Calculated properties

monoclinic hafnium dioxide, Y-on-Hf substitution neighboring a F-on-O substitution (YHf–FO), charge +1, spin 1/2, on the O site with 3 Hf at a mean 2.08 Å, about C1 symmetry, nucleus: Hf with 7 O at 2.04 to 2.25 Å, 3.49 Å from the atom with the most spin by DD-PBE0 on HSE06 geometries → spin-up minus spin-down electron count in the atom's Voronoi cell -0.003 electrons
an extra Br atom in amorphous Ti35Si22N43, mean over cells, without zero-point energy by r²SCAN (remark: not checked against measurements; a saddle's energy may be too low, if the glass itself settled; leaves out a cell with no converged saddle; for H in metallic glasses such barriers are mostly above the measured ones; a learned potential made the glass) → permeability activation energy EΦ per atom referenced to Br₂(g) 4.62 eV
amorphous Ga-Zn oxide (Ga:Zn = 2:1), O atom (neighbours Ga at 1.89 Å (which has 4 O), Ga at 1.91 Å (5 O), Ga at 1.98 Å (5 O), Zn at 2.12 Å (4 O); 3.74 Å from the defect) at an O vacancy (charge +2; the missing O was bonded to 2 Ga and 1 Zn; nearest metals Zn at 2.2 Å, Ga at 2.9 Å, Ga at 3.4 Å, Ga at 3.4 Å and Zn at 3.4 Å) by LAK on r2SCAN geometries (remark: such values missed their lab check; a learned potential made the glass; includes a lasting rearrangement of the glass) → ¹⁷O quadrupole coupling C_Q (eQV_zz/h) 3.36 MHz, ηQ 0.32
amorphous gallium zinc oxide with an atomic Ga:Zn ratio of 5:1, O atom (bonded to 2 Ga and 1 Zn; to 2 Ga and 2 Zn without the defect; 3.10 Å from the defect) at an O vacancy (charge +2; the missing O was bonded to 2 Ga and 1 Zn; nearest metals Ga at 2.0 Å, Ga at 2.1 Å, Zn at 2.5 Å, Ga at 3.6 Å and Zn at 3.7 Å) by HSE06 on r2SCAN geometries (remark: such values missed their lab check; a learned potential made the glass) → ¹⁷O quadrupole coupling C_Q (eQV_zz/h) 4.64 MHz
amorphous indium gallium oxide with an atomic In:Ga ratio of 2:1, O atom (bonded to 2 In and 2 Ga; 3.22 Å from the defect) at an O vacancy (charge 0; the missing O was bonded to 2 In and 2 Ga; nearest metals Ga at 1.6 Å, In at 2.1 Å, Ga at 2.2 Å, In at 2.4 Å and Ga at 3.4 Å) by HSE06 on r2SCAN geometries (remark: such values missed their lab check; a learned potential made the glass; the structure isn't a minimum in HSE06; the sign means little, as η is near 1) → ¹⁷O quadrupole coupling C_Q (eQV_zz/h) 2.41 MHz
Si₃H₈ adsorbate on the silicon-terminated (10-12) face of NbSi₂ already covered by 13.7 additional silicon atoms per square nanometer, 1.53 nm² cell by rev-vdW-DF2 (remark: this method missed its lab check on clean surfaces; an adsorbed state may be short-lived; it may split as it lands; the layer has a lower arrangement that the search missed; it binds differently on the clean surface) → change in adsorption energy relative to the clean surface (positive = weaker binding) 0.93 eV
cubic BN (boron nitride) [F-43m, #216], N-site vacancy (VN), net spin 0 μB at charge +3 and 1 μB at charge +2 by HSE → ΔQ in the one-dimensional configuration coordinate diagram (+3/+2) 0.89 amu^½ Å, maximum ionic displacement between the +3 and +2 charge states 0.13 Å
clean Si(001)-2×1, with its top layer of Sb, neutral S atom on Si's site, 2.36 nm² cell by r2SCAN+rVV10 (remark: the dopant has lost some of that site's bonds) → avg. S-host bond length (S in atomic layer 2) 2.23 Å, ⟨d(S–host)⟩, layer 4, between dimer rows 2.37 Å
ZnTe [F-43m], Ge on Zn's site, neutral, 1e20 defects/cm³ by r2SCAN + T-matrix and Boltzmann transport (remark: this method missed its lab check) → phonon thermal conductivity at 300 K with the defect's mass mismatch but unchanged force constants 18.0 W m⁻¹ K⁻¹, lattice thermal conductivity κL at 300 K including only the force-constant perturbation of the defect 7.40 W m⁻¹ K⁻¹
thermal atomic layer deposition of Pt on Pt(111) using Pt(CH₂CHCH₂)₂, CH₃CH₂I and H₂, pulsed in that order, doses: 10 Pa for 2 s then 100 Pa for 10 s then 100 Pa for 10 s, with 5 s purges by a mean-field microkinetic model on r2SCAN+rVV10//rev-vdW-DF2 (worse than guessing on published processes) (remark: this model missed its lab check; the precursor already loosens a ligand as it lands; the model has no sink for the precursor's carbon, so any that stays limits growth; unlimited, CVD-like growth from an endless supply of gas, with solid C favoured) → net areal density of Pt atoms added per cycle at 100 °C 17 atoms/nm², net areal density of Pt atoms added per cycle at 200 °C 6000 atoms/nm²
Al2Ca [Fd-3m], rearranged defect that began as C on Ca's site by RPBE (remark: not checked against measurements; a host atom left its site as it relaxed) → relative formation energy of C (most stable site = 0) under extreme Al-rich conditions, at which a native defect forms at no energy cost 0.37 eV, relative formation energy of C (most stable site = 0) under extreme Ca-rich conditions, at which a native defect forms at no energy cost 2.33 eV, E_f − E_f,min for C sites at mid-range chemical potentials 1.35 eV
antiferrodistortive strontium titanium oxide, Os-on-Ti substitution (OsTi), charge +2, spin 1, about C1 symmetry, nucleus: Sr with 12 O at 2.66 to 2.88 Å, 3.42 Å from the atom with the most spin, mean of 2 alike by HSE (remark: some of the distortion may be the host's own) → nuclear quadrupole coupling constant of ⁸⁷Sr 9.67 MHz, quadrupolar asymmetry parameter ηQ 0.43, spin-up minus spin-down electron count in the atom's Voronoi cell 0.001 electrons
c-[C(CH)CCCHCH(O)]* + O* → c-[C(CH)CCCCH(O)]* + OH* on Ir(100) by optB88-vdW//rev-vdW-DF2 (remark: the same calculation in rev-vdW-DF2 missed its lab check) → activation energy relative to the separately adsorbed reactants 1.56 eV
Zn2SnO4 (P4122) with Ta on 25% of the Sn sites (3.1×10²¹ cm⁻³), periodic array of neutral dopants, at the undoped r2SCAN lattice, no spin-orbit coupling by r²SCAN (remark: not checked against measurements; the mass is rough, as the band is strongly mixed) → ratio of doped to pristine band group velocity at the Fermi level, with supercell folding corrected for 0.78
elementary step SiHI₂* → SiI₂* + H* on the Si termination of Mo₃Si(110) at 14.8 nm⁻² N precoverage, 1.35 nm² cell by optB88-vdW//rev-vdW-DF2 (remark: not checked against measurements; the surface itself rearranges; the layer rearranges into a lower form than its reference; the layer has a lower arrangement that the search missed; may include a further rebuilding of the surface; the products may have a lower form, or attract) → reaction energy at infinite separation of the adsorbed species 0.58 eV
diamond-cubic germanium, Si on a lattice site neighboring In on a lattice site (SiGe–InGe), at the measured lattice, charge -1, C3v symmetry by RPBE → mean Si–Ge distance over 3 neighbors of the defect Si atom in a 64-site cell with one k-point 2.376 Å
CuAu-ordered GaAlAs2 [P-4m2], Ce on Al's site, an ordered alloy, with the pure elements as reservoirs by r2SCAN with HSE06 band edges (remark: not checked against measurements) → formation energy with the Fermi level at midgap 0.53 eV, defect charge state q (EF at midgap) 0.00 e
amorphous Ga-Zn oxide (Ga:Zn = 1:2), O atom (neighbours Zn at 1.89 Å (which has 4 O), Zn at 1.92 Å (4 O), Zn at 2.00 Å (4 O), Zn at 2.13 Å (3 O); 3.31 Å from the defect) at an O vacancy (charge 0; the missing O was bonded to 1 Ga and 2 Zn; nearest metals Zn at 1.6 Å, Zn at 1.6 Å, Ga at 1.6 Å, Zn at 3.3 Å and Zn at 3.4 Å) by HSE06 on r2SCAN geometries (remark: such values missed their lab check; a learned potential made the glass; the sign means little, as η is near 1) → ¹⁷O quadrupole coupling C_Q (eQV_zz/h) -1.34 MHz, ηQ 0.99
amorphous In-Ga-Zn oxide (In:Ga:Zn = 1:3:2), O atom (bonded to 2 Ga and 1 Zn; 3.64 Å from the defect) at interstitial H (charge -1; as H on metal; nearest metals Zn at 1.7 Å, Zn at 1.7 Å, Ga at 2.6 Å, Ga at 3.0 Å and Zn at 3.6 Å) by HSE06 on r2SCAN geometries (remark: such values missed their lab check; a learned potential made the glass; usually not the lowest form at this charge) → ¹⁷O quadrupole coupling C_Q (eQV_zz/h) 5.13 MHz
SiMe3Cl adsorbed on AlN(10-10), with one F on each top Al and one H on each top N, coverage 1.08 per nm², intact by r2SCAN+rVV10 → shortest non-bonded adsorbate Cl to surface H distance 2.63 Å, largest change in Si–Cl bond distance upon adsorption 0.020 Å
Al(N(CH3)2)3 adsorbed on Al/Cu-terminated θ-CuAl2(101) by r2SCAN+rVV10//rev-vdW-DF2 (remark: the same calculation in rev-vdW-DF2 missed its lab check on binding energies) → Gibbs free energy change on adsorption (harmonic) at 200 °C and 10 Pa -1.21 eV, Gibbs free energy change on adsorption (harmonic) at 300 °C and 10 Pa -0.91 eV, Gibbs free energy change on adsorption (harmonic) at 400 °C and 10 Pa -0.61 eV
monoclinic Al₇BN₈ [Cm, #8], Ag-on-Al substitution (AgAl), an ordered alloy, on the 4b site with 4 N neighbours at a mean 1.90 Å by G₀W₀@r2SCAN + r2SCAN relaxation energies (remark: less sure for a partly filled d or f shell; an unsure finite-size correction; may be too deep; the host's gap may be too narrow; not converged with the cell's size; not checked against measurements) → E(3+/2+) - E_VBM 0.51 eV
zinc-blende indium(III) antimonide, Bi-on-Sb substitution (BiSb) by HSE (remark: this method missed its lab check) → only stable charge state 0.00 e
bare β-Si3N4(0001), etch step *NH2 + *NH → *N + NH3(g) (NH3 forming from NH2 and a neighbouring NH; once the site has reacted with 3 HBr), 1.50 nm² cell by HSE06-D3(BJ)//r2SCAN+rVV10 (remark: the surface is metastable, as it has a lower form) → calculated Eg of the thin slab at the TS, surface states included 3.49 eV, calculated thin-slab band gap including surface states after the reaction step and removal of any gaseous product 2.97 eV, slab HOMO energy vs. vacuum after reaction, with any gas-phase product removed -6.86 eV, lowest unoccupied orbital energy ε_LUMO of the slab relative to E_vac (post-step, any volatile product removed) -3.89 eV
amorphous In-Ga-Zn oxide (In:Ga:Zn = 3:1:1), Ga atom (bonded to 4 O; to 5 O without the defect; 2.44 Å from the defect) at an O vacancy (charge 0; the missing O was bonded to 1 In and 2 Ga; nearest metals In at 1.5 Å, Ga at 1.6 Å, Ga at 2.4 Å, Zn at 2.7 Å and In at 3.4 Å) by LAK on r2SCAN geometries (remark: such values missed their lab check; a learned potential made the glass) → ⁷¹Ga QCC (C_Q) -10.3 MHz
B/P co-doped amorphous silica (3 B and 2 P per 14 Si, Si₂₈B₆P₄O₇₅ supercell), reaction Si-O + CH3OH → Si-OCH3 + H-O of one molecule with one Si-O bond, at one 1.6 Å bond picked as typical, with the attacked Si bonded to 4 O, and the leaving O to 2 Si at an angle of 138° to the bond, with the molecule beside it, before it reacts by r2SCAN+rVV10 (remark: the glass is a bond-switching model) → atoms-in-molecules (AIM) charge on the Si undergoing attack 3.26 e, AIM charge on the departing oxygen atom -1.63 e, Bader charge of the oxygen from the molecule -1.20 e, Bader charge on the transferred H atom 0.64 e
N on O's site near the interface of amorphous Al2O3 on amorphous InGaZn4O7, 6.4 Å into the amorphous InGaZn4O7 from interface 1, at a site bonded to 1 Ga + 1 In + 2 Zn by HISS (remark: one site in one model; includes a wider rearrangement of the stack; the same calculation in HSE06 missed its lab check) → disproportionation energy U_eff for 2 D^q → D^(q+1) + D^(q−1), q = +1 0.63 eV, disproportionation energy U_eff for 2 D^q → D^(q+1) + D^(q−1), q = 0 -1.13 eV
theta-Al2O3 [C2/m], Ga on Al's site next to a vacancy of O, charge -1, spin 1/2, on the Al site with 4 O at a mean 1.77 Å and the O site with 3 Al at a mean 1.79 Å, about C1 symmetry, nucleus: O with 3 Al at 1.75 to 1.86 Å, 3.37 Å from the atom with the most spin by PBEsol on HSE06 geometries → ¹⁷O isotropic hyperfine coupling constant -41.4 MHz, axial component of the ¹⁷O hyperfine tensor, (A∥ − A_iso)/2 -2.01 MHz, oxygen-17 quadrupole coupling constant (QCC) 3.89 MHz, spin-up minus spin-down electron count in the atom's Voronoi cell 0.023 electrons
gas-phase dissociative ionization e⁻ + MgCp(tBu) → MgCp + tBu⁺ + 2 e⁻ by ωB97M-V//ωB97X-D3(BJ) (remark: not checked against measurements) → thermochemical threshold Eth(0 K) 8.80 eV
IGZO [P2/m, #10], Tc-for-Ga substitution, Ga and Zn ordered in rows, charge 0, spin 2, about Cs symmetry, nucleus: In with 6 O at 2.15 to 2.29 Å, 3.77 Å from the atom with the most spin by r2SCAN on HSE06 geometries → quadrupolar coupling constant CQ of ¹¹⁵In 214 MHz, spin-up minus spin-down electron count in the atom's Voronoi cell 0.003 electrons
bare bixbyite In2O3(111), recoil ejection of O from the surface, kick 50° from the outward normal at a random open azimuth to the O atom, which has 3 O-In bonds to the surface and is outermost, 1.78 nm² cell at 0 K by r2SCAN+rVV10 on r2SCAN geometries (remark: not checked against measurements; not converged with the k-mesh) → frozen-geometry removal energy E_rem of neutral O 6.03 eV
the reaction CoCp(CO)2* → CoCp(CO)* + CO* on Si-terminated CoSi2(111) precovered with 5.4 CH3 per nm², 1.49 nm² cell by RPBE//rev-vdW-DF2 (remark: the surface itself rearranges) → TS energy vs. gas-phase reactant 1.02 eV, difference in gas-referenced transition-state energy between the covered and clean surfaces (covered − clean) -0.08 eV